DFT results

Y6TeO12 in R-3, #148, missing Y atom, in the growth that favours it most; r2SCAN with HSE06 band edges (remark: further charges may be stable); E_form at the VBM (q = +1) 4.17 eV; E_form at the VBM (q = 0) 5.75 eV; E_form at the VBM (q = -1) 7.38 eV; E_form at the VBM (q = -2) 8.94 eV; E_form at the VBM (q = -3) 11.14 eV